Ba2ZnO3 in C2/c, No. 15, iron incorporated on the zinc sublattice, substitution level 1/4 by HSE06 hybrid DFT → substitution energy -0.01 eV
BaYSe2F in P4/mmm, No. 123, lanthanum incorporated on the yttrium sublattice, substitution level 1/8 by r2SCAN+D3(BJ)+SOC (remark: doubtful: it includes the strain energy of another functional's geometry) → substitution energy 0.54 eV
ordered WGe0.5Si1.5 in P2_1/m, No. 11, antimony incorporated on the germanium sublattice, substitution level 1/4 by optB88-vdW (remark: doubtful: it includes the strain energy of another functional's geometry) → substitution energy 1.87 eV
In4Ga2PAs5 in Pmm2, No. 25, germanium incorporated on the arsenic sublattice (site 3 of 5), substitution level 1/10 by HSE06 hybrid DFT (remark: doubtful: it includes the strain energy of another functional's geometry) → substitution energy 1.57 eV
La2Zn3Ge in Pmm2, No. 25, mercury incorporated on the zinc sublattice (next to 2 Ge and 1 Zn), substitution level 1/12 by r2SCAN+D3(BJ)-ATM+SOC (remark: doubtful: it includes the strain energy of another functional's geometry) → substitution energy -0.19 eV
Ga5AlAs3Sb3 in Cm, No. 8, selenium incorporated on the arsenic sublattice (site 3 of 3), substitution level 1/9 by HSE06 hybrid DFT (remark: doubtful: it includes the strain energy of another functional's geometry) → substitution energy 0.63 eV
AgCuF6 in R-3, No. 148, gold incorporated on the copper sublattice, substitution level 1/4 by r2SCAN+rVV10 → substitution energy 1.83 eV
V2Ir3Pt3 in P-6m2, No. 187, iron incorporated on the vanadium sublattice (site 2 of 2), substitution level 1/6 by DFT (PBEsol) → substitution energy 1.60 eV